Q: What does DFT (r2SCAN) give for the O_{i}–Ti_{Ga} pair in β-gallium oxide (C2/m) (charge +1, on the Ga site with 6 O at 1.94 to 2.07 Å and the O site with 3 Ga at 1.84 to 1.94 Å, atom: Ga with 5 O at 1.81 to 2.08 Å, 2.1 Å from the defect)?
A: The ground-state Bader charge of Ga is 1.95 e and the Ga Bader charge variation ΔQ with respect to the perfect lattice is 0.04 e.

Q: What does RPBE//rev-vdW-DF2 give for SiH2I2* dissociation to SiHI2* + H* over Cl-precovered (10.3 nm⁻²), Si-terminated C54-TiSi2(111) (1.36 nm² cell) (remark: the surface itself rearranges; the layer rearranges into a lower form than its reference; the layer has a lower arrangement that the search missed; counts from the reactant's rearranged layer; may include a further rebuilding of the surface; the barrier may be too low, as DFT didn't follow the whole path; the reactant is unbound in this method, so this means little)?
A: The forward barrier Ea,fwd, referenced to the adsorbed reactant is 2.08 eV.

Q: What does PBEsol (partly with r2SCAN force constants) + T-matrix give for Ge_{Sn} in rutile tin dioxide (P42/mnm) (neutral) (remark: not checked against measurements)?
A: The lowest resonance frequency of phonon scattering from scattering phase shifts, sharp and broad resonances alike is 3.9 THz.

Task: estimate the HSE06 at r2SCAN's lattice result for N on O's site next to a vacancy of O in cubic Sc2O3 (Ia-3) (charge -1, C1 symmetry, local vibrational mode: the only one) (remark: its lab check passed, but had no case like this; may lie within the host's longitudinal optical band).
Answer: harmonic frequency 725 cm-1

Q: What does r2SCAN on PBEsol geometries give for N atoms randomly occupying interstitial sites in IrAl (Pm-3m) (6.1 per 100 lattice sites, begun on the site that a learned potential chose) (remark: the interstitials may not be on their most stable site; many interstitials left their starting site)?
A: The energy change per interstitial when started instead from the DFT-search site is -0.09 eV.

Q: What does DFT (r2SCAN) give for N_{i} in ordered Hf0.5Zr0.5O2 (Pc) (net spin 0 μB at charge +1 and 1 μB at charge 0) (remark: this method missed its lab check)?
A: The (+/0) donor level above the valence band is 1.34 eV and the donor ionization energy (+/0) is 3.12 eV.

Task: estimate the hybrid DFT (HSE06) result for a Si dangling bond (backed by three Si, a centre of the Pb family) with added H near the interface of SiO2 on a Si(001) substrate (1.0 Å into the Si from interface 1) (remark: one site in one model; a lower structure may be missing; this method missed its lab check).
Answer: BE w.r.t. interstitial H at 7.1 Å into Si (BE > 0 if bound, EF = E_VBM of Si) 2.09 eV, Eb (relative to H_i at 7.1 Å depth in Si, EF = EV + Eg/2 of Si, positive if bound) 2.65 eV and binding energy with respect to the hydrogen interstitial 7.1 Å deep in the silicon (positive when bound) for a Fermi level at the silicon conduction band edge 2.20 eV

Task: estimate the r2SCAN ΔSCF on r2SCAN+rVV10 geometries result for a Si atom (bonded to 3 Cl and Si, and to Ge of the surface) of intact adsorbed Si2Cl6 on bare Si0.5Ge0.5(100) in the p(2×2) buckled-dimer reconstruction (coverage 0.82 per nm²) (remark: its lab check passed, but had no case like this; one random arrangement of the alloy; at best metastable, as a reacted form is lower).
Answer: Si 2p3/2 core-level binding energy (CLBE, from the surface's pre-adsorption vacuum level, aligned to one measured peak) 106.71 eV, Si 2p3/2 chemical shift referenced to the substrate's own Si 2p3/2 line 2.50 eV, initial-state component of the Si 2p3/2 binding energy shift with respect to the substrate line 1.91 eV and screening component of the substrate-referenced silicon 2p3/2 binding-energy shift 0.59 eV

Q: What does r2SCAN+rVV10 give for monolayer NbOF2 (NbOI2 type) (lowest form kept from a search in a 2×1 cell, on the polar form's lattice, space group Pbam) (remark: not checked against measurements; only roughly relaxed, and may have returned to the polar or another known form)?
A: The relative energy vs. the polar state is -18.00 meV per 8-atom cell, the absolute electrostatic potential step across it is 0.00 V and the geometric thickness (between the outermost planes of atomic centers) is 3.16 Å.

Q: What does DFT (r2SCAN) give for Ru (Fm-3m) (in compression along [100], other stresses relaxed) (remark: run without spin, though a magnetic state lies lower at the highest stress; past the first instability in r2SCAN)?
A: The strain energy at 16% compressive strain is 436.5 meV per atom.

Task: estimate the transition-state theory on PBEsol with r2SCAN+rVV10's prefactor result for a single Ta adatom at a B step (with a triangular microfacet) of Ir(111) (remark: the same calculation in r2SCAN+rVV10 missed its lab check on barriers).
Answer: terrace diffusion hop rate per path at 25 °C 940 s⁻¹, terrace diffusion hop rate per path at 100 °C 74000 s⁻¹, terrace diffusion hop rate per path at 250 °C 1.1e+07 s⁻¹ and terrace diffusion hop rate per path at 400 °C 1.7e+08 s⁻¹

Q: What does DFT (r2SCAN) give for Lu-doped wurtzite GaN with Lu on 33.3% of cation sites ((0001) film at +2% biaxial strain, one quasi-random Ga32Lu16N48 cell, uniform polarization reversal through the layered hexagonal structure) (remark: the same calculation in r2SCAN+rVV10 missed its lab check; real films switch at far lower fields)?
A: The intrinsic coercive field from the maximum slope of the switching path, forward is 22.5 MV/cm and the backward intrinsic coercive field (maximum-slope estimate from the switching path) is 22.5 MV/cm.